Simulation summary

binary-encounter-Bethe (BEB) theory on Hartree-Fock orbitals with an ωB97M-V threshold predicts that gaseous SiH2BrI (name: bromoiodosilane) (remark: not checked against measurements) has an electron-impact total ionization cross section (TICS) at 10 eV of 0.0526 Å², an electron-impact total ionization cross section (TICS) at 12 eV of 0.990 Å², an electron-impact total ionization cross section (TICS) at 15 eV of 3.12 Å², an electron-impact total ionization cross section (TICS) at 20 eV of 6.54 Å², an electron-impact total ionization cross section (TICS) at 30 eV of 10.5 Å² and an electron-impact total ionization cross section (TICS) at 50 eV of 12.9 Å². r²SCAN+rVV10 predicts that Si(OEt)4 adsorbed on amorphous InGaZnO4 with 6.9 OH per nm² (coverage 0.86 per nm², intact) (remark: partly dissociated, with a bond stretched by over 18%; one small patch, and a learned potential made the glass; the surface is metastable, as it has a lower form; a bond of the surface opens) has a q_ads (Bader, net) of 0.12 e and a vacuum level shift upon adsorption of -0.13 eV. transition-state theory on r²SCAN+rVV10 predicts that the reaction AsH3(g) → AsH2* + H* (dissociative adsorption) at two bonded surface atoms (bare Ge and bare Ge) on H-covered Si(110) surface, apart from the reacting sites (1.25 nm² cell) (remark: this method missed its lab check on barriers) has a log10 of the rate constant in s⁻¹ from the adsorbed state at 800 °C of 10.1 and a log10 of the rate constant in s⁻¹ from the adsorbed state at 1000 °C of 10.5. r2SCAN meta-GGA predicts that Si on Ti's site at the coherent twin boundary through the cations on (111) in TiN (space group Fm-3m) has a net atomic charge of Si from Bader analysis, site nearest the fault plane of 2.90 e, a shortest interatomic distance from Si at the site adjacent to the fault plane (closest site) of 1.805 angstrom, a silicon Bader net charge away from the fault (bulk-like site) of 3.06 e, a shortest interatomic distance to Si at a site far from the fault of 1.949 angstrom and a relaxation volume far from the fault of -3.0 Å³. ωB97M-V//ωB97X-D3(BJ) predicts that the ligand redistribution SiH(CH3)3(g) + Al(CH3)3(g) → Si(CH3)4(g) + AlH(CH3)2(g) (remark: not checked against measurements) has a 298 K reaction enthalpy of -3.1 kJ/mol, a reaction Gibbs energy ΔrG at 100 °C and 1 bar of 1.2 kJ/mol, a reaction Gibbs energy ΔrG at 200 °C and 1 bar of 1.9 kJ/mol, a reaction Gibbs energy ΔrG at 300 °C and 1 bar of 2.5 kJ/mol and a reaction Gibbs energy ΔrG at 400 °C and 1 bar of 3.0 kJ/mol. rev-vdW-DF2 predicts that the reaction Rh(EtCp)(chd)* + H* → Rh(chd)* + EtCpH* on Rh(111) (EtCpH: 1-ethylcyclopentadiene, chd: 1,3-cyclohexadiene) (remark: this method puts whole depositions too far uphill) has a reaction energy at infinite separation of the adsorbed species of -1.45 eV. ωB97M-V//ωB97X-D3(BJ) predicts that the gas-phase dissociation TeO(OH)2⁻ → TeO(OH)⁻ + OH (remark: not checked against measurements) has an energy change on dissociation at 0 K of 2.64 eV. r²SCAN + Landauer transport predicts that the fcc Ir Σ11 (113)[1-10] symmetric tilt GB with Ti at the boundary (substituting for Ir, 8.16 solute atoms per nm²) (remark: this method missed its lab check on pure metals' clean boundaries; the solute hardly binds there; the solute's site lies off the boundary plane; may not be converged) has an increase in resistance-area product over the clean boundary of 0.942 fΩ m², a specific resistance (resistance × area) of 1.23 fΩ m², a 1 − T̄ (T̄ = mean electron transmission probability) of 71.4 % and a ballistic Landauer conductance per unit area of 0.5821 ×10¹⁵ S/m².